Al7Ta16NbO48 (space group Cm) by r²SCAN (remark: the magnetic order is undecided) → largest atom-resolved magnetic moment 0.19 μB, volume magnetization μ_0M 0.00 T
Ni₁₁Fe₂O₁₄ (space group Pmma, #51) by HSE → computed direct gap E_g^dir 2.35 eV, ρ 6.38 g/cm³, ΔE vs. competing phases 21 meV per atom
Ni₃Ta₇O₂₀ (space group Cmmm, #65) by r²SCAN (remark: the magnetic order is undecided) → largest atom-resolved magnetic moment 1.63 μB, volume magnetization μ_0M 0.03 T, energy of the lowest non-ferromagnetic order relative to the ferromagnetic state -3 meV per magnetic atom
MgNiIr (space group Imma, #74) by GGA-PBEsol → V/N 14 A^3/atom
Sr₃(AsO₄)₂ (space group R3̄m, #166) by HSE → computed direct gap E_g^dir 6.27 eV
ZnSnBrF₃ (space group R3m, #160) by optB86b-vdW → computed direct gap E_g^dir 3.82 eV
Cu₂HfI₆ (space group P1̄, #2), (110) surface plane by r2SCAN+rVV10 → IP 5.9 eV
TiNbIr₂B₅ (space group P3̄m1, #164) by r²SCAN → bulk modulus K 256 GPa
NaSbOF₄ (space group C2/c, #15) by r2SCAN+rVV10 → V/N 14 A^3/atom
spinel LiRh₂O₄, (111) surface plane by r²SCAN → electron work function 4.0 eV
KZr2O2N (space group P-6m2) by r²SCAN → bulk modulus K 145 GPa
SbAsO5 (space group C2) by r2SCAN+rVV10 → shear elastic modulus 93 GPa, Young's modulus (Y) 232 GPa
InAlO3 (space group R-3) by r²SCAN → formation energy per atom -2.5 eV/atom
HfZnSi (space group Pnma), (013) surface by r²SCAN → surface energy per unit area 1.5 J/m^2
Na2Mn3O7 (space group P-1) by r2SCAN+U → shear elastic modulus 33 GPa, Young's modulus (Y) 89 GPa
CsScTe₄ (space group C2/m, #12) by r2SCAN+rVV10 → formation energy per atom -0.9 eV/atom
HfTi₂C₂Bi (space group P6₃/mmc, #194) by r²SCAN → shear elastic modulus 83 GPa, Young's modulus (Y) 209 GPa
TaWTe₂S₂ (space group R3̄m, #166) by optB86b-vdW → magnetization M 0.0 μB/atom
Au₅Zn (space group C2/m, #12) by LDA → ρ 18.16 g/cm³, electronic density of states at the Fermi level N(E_F) 0.28 per eV per atom
Ga₃AsS₃ (space group Cmc2₁, #36) by r2SCAN+rVV10 → V/N 22 A^3/atom
CeThO4 (space group P-3m1), (01-14) surface by r2SCAN+rVV10 → surface energy per unit area 1.4 J/m^2
Hf₂TaC₂Sb (space group P6₃/mmc, #194) by r²SCAN → shear elastic modulus 87 GPa, Young's modulus (Y) 226 GPa
La₆Ac₂O₁₀NF (space group P2/m, #10) by r²SCAN → formation energy per atom -3.5 eV/atom
Rh₈CdZn₇Sb₈ (space group R3̄m, #166) by r2SCAN+rVV10 → ρ 8.88 g/cm³, ΔE vs. competing phases 72 meV per atom, cohesive energy (E_coh) 3.81 eV/atom, electronic density of states at the Fermi level N(E_F) 0.38 per eV per atom
TlLu₇Ge₄O₂₀ (space group P1̄, #2) by r²SCAN → ρ 7.68 g/cm³, ΔE vs. competing phases 29 meV per atom, cohesive energy (E_coh) 6.16 eV/atom
Sr4AgO6 (space group C2/c) by r²SCAN → V/N 15 A^3/atom
ordered Hf₀.₅Zr₁.₅O₃ (space group Cmm2, #35) by r²SCAN → ΔE vs. competing phases 57 meV per atom, electronic density of states at the Fermi level N(E_F) 0.13 per eV per atom
wurtzite-stannite Cu₂MgSiS₄ by r2SCAN, without spin-orbit coupling, over all directions → electron band mass 0.30 m_e
VSb₂I₂ (space group R3̄m, #166), (101̄4) surface plane by r2SCAN+rVV10 → surface energy per unit area 0.5 J/m^2
LiHoTe₂ (space group R3̄m, #166) by r²SCAN → shear elastic modulus 21 GPa, Young's modulus (Y) 53 GPa
Rb₂MnTeO₆ (space group P3̄m1, #164) by r2SCAN+U → computed electronic band gap 2.5 eV
CsBa₄Ge₃ (space group I4/mcm, #140), (001) surface plane by r2SCAN+rVV10 → surface energy per unit area 0.6 J/m^2